[r2SCAN+rVV10] (101̄0)-cut slab of B4 (wurtzite, P63mc) GaN with 6 cationic layers and vacuum on both sides, -2% in-plane biaxial strain, unpassivated (remark: not checked against measurements): bulk-normalized polar displacement at the slab center (component along the bulk polarization) = 101 %, size of the in-plane polar shift between the cation and anion sublattices in the middle of the film = 0.616 Å, mid-film cation–anion polar displacement (out-of-plane magnitude) = 0.000 Å
[r2SCAN+rVV10] a free-standing (001) film of 6 cation layers cut from polar orthorhombic (Pca21) ZrO2, polar axis c, with 2 H2O taken up on each face and 1 × (H⁺ taken off on the positive face and H⁺ added on the negative face) per 27 Å² cell (remark: not checked against measurements): bulk-normalized polar displacement at the slab center (component along the bulk polarization) = 108 %, size of the in-plane polar shift between the cation and anion sublattices in the middle of the film = 0.005 Å, polar shift of the cation sublattice against the anion sublattice at the slab center, toward the positive face = 0.311 Å
[r2SCAN+rVV10] free-standing (001) slab of polar orthorhombic (Pca21) Hf₀.₅Zr₀.₅O₂ with 4 cation layers, c as the polar axis, Hf layers alternating with Zr layers, 26 Å² surface cell with 1 H⁺ bound to the negative side and 1 OH⁻ to the positive side (remark: not checked against measurements): bulk-normalized polar displacement at the slab center (component along the bulk polarization) = 112 %, size of the in-plane polar shift between the cation and anion sublattices in the middle of the film = 0.031 Å, polar shift of the cation sublattice against the anion sublattice at the slab center, toward the positive face = 0.324 Å
[r2SCAN+rVV10] free-standing (010) slab of polar orthorhombic (Pca21) HfO₂ with 6 cation layers, polarization axis c, lattice free to relax in plane, areas based on the as-cleaved geometry, adsorbate-free (remark: not checked against measurements): bulk-normalized polar displacement at the slab center (component along the bulk polarization) = 105 %, size of the in-plane polar shift between the cation and anion sublattices in the middle of the film = 0.303 Å, mid-film cation–anion polar displacement (out-of-plane magnitude) = 0.000 Å
[r2SCAN+rVV10] (0001)-cut slab of B4 (wurtzite, P63mc) AlN with 6 cationic layers and vacuum on both sides, 2×2 supercell, 2 Cl⁻ adsorbed on the positive surface and as many H⁺ on the negative surface per 33 Å² cell (remark: not checked against measurements): bulk-normalized polar displacement at the slab center (component along the bulk polarization) = 80 %, size of the in-plane polar shift between the cation and anion sublattices in the middle of the film = 0.000 Å, polar shift of the cation sublattice against the anion sublattice at the slab center, toward the positive face = 0.469 Å
[r2SCAN+rVV10] a free-standing (10-10) film of 6 cation layers cut from wurtzite (P63mc) ZnO, 2×1 cell, with 1 H2O taken up on each face per 34 Å² cell (remark: not checked against measurements): bulk-normalized polar displacement at the slab center (component along the bulk polarization) = 100 %, size of the in-plane polar shift between the cation and anion sublattices in the middle of the film = 0.626 Å, mid-film cation–anion polar displacement (out-of-plane magnitude) = 0.001 Å